Simulation summary

At the DFT-r2SCAN level, ThCH (space group C2/m) shows a shear modulus of 45 GPa and a Young's modulus of 119 GPa.
At the DFT-r2SCAN level, AlOHF2 (space group I4_1/amd) shows a shear modulus of 58 GPa and a Young's modulus of 140 GPa.